PET-OMat-S (machine-learned potential) run on Ca2CuO3 in Immm, orthorhombic, uniaxially strained by -3% along [100], zero transverse strain finished: min. optical phonon freq. at Γ (imag. as negative) = 158.9 cm-1
MACE-MPA-0 (machine-learned potential) run on CrLi8 in I4/mmm, tetragonal, at the lattice parameters of CrAu8 finished: min. optical phonon freq. at Γ (imag. as negative) = 133.4 cm-1
PET-OMAD-S (machine-learned potential) run on Au2Al in P21/m, monoclinic finished: min. optical phonon freq. at Γ (imag. as negative) = 48.92 cm-1
DFT-r2SCAN run on ordered Cd0.2Zn0.8Se in R3m, rhombohedral, ε_biax = -2.25% in the (0001) plane finished: min. optical phonon freq. at Γ (imag. as negative) = 29.59 cm-1
DFT (LDA) run on Li5NBr2 in Immm, orthorhombic, [010]–[100] shear strain: +3.38% finished: min. optical phonon freq. at Γ (imag. as negative) = 82.90 cm-1
PET-OMAD-S (machine-learned potential) run on BaAl2SiSn in P3m1, trigonal finished: min. optical phonon freq. at Γ (imag. as negative) = 53.61 cm-1
DFT-r2SCAN run on LuZrTi2P2 in I4mm, +1.5% biaxial strain in the (001) plane finished: min. optical phonon freq. at Γ (imag. as negative) = 123.3 cm-1
DFT-r2SCAN run on La6Sb2Se3S in C2 finished: min. optical phonon freq. at Γ (imag. as negative) = 69.32 cm-1
DFT-r2SCAN run on AgCu2Br4 in I-4, tetragonal, at the lattice parameters of AgCu2I4 finished: min. optical phonon freq. at Γ (imag. as negative) = 36.93 cm-1
MACE-MPA-0 (machine-learned potential) run on Ti2PdAu3 in P4mm, tetragonal, at the lattice parameters of Zr2PdAu3 finished: min. optical phonon freq. at Γ (imag. as negative) = 51.11 cm-1
DFT-r2SCAN run on CdMg2STe2 in C222, orthorhombic finished: min. optical phonon freq. at Γ (imag. as negative) = 24.99 cm-1
PET-OMat-S+D3(BJ) (machine-learned potential) run on NSe2O in P-1, at 1 GPa finished: min. optical phonon freq. at Γ (imag. as negative) = 39.12 cm-1
SevenNet-l3i5 (machine-learned potential) run on B7P2Bi3Sb2 in R3m, rhombohedral finished: min. optical phonon freq. at Γ (imag. as negative) = 37.54 cm-1
r2SCAN+D3(BJ) run on vacancy-ordered double perovskite Rb2SnCl6 in Fm-3m, +2% uniaxial strain along [001] finished: min. optical phonon freq. at Γ (imag. as negative) = 24.71 cm-1, mean clamped-ion dielectric constant = 2.800, mean long-wavelength refractive index = 1.673 [lab value: unstrained Rb2SnCl6 (Fm-3m): refractive index = 1.658 (at 589 nm)]
DFT-HSE06 run on YCu2Al3 in P6/mmm, +4.5% shear strain between [0001] and [11-20] finished: min. optical phonon freq. at Γ (imag. as negative) = 121.8 cm-1
HSEsol+SOC run on MgHgBeS3 in Imm2, -1.5% biaxial strain in the (001) plane finished: min. optical phonon freq. at Γ (imag. as negative) = 40.99 cm-1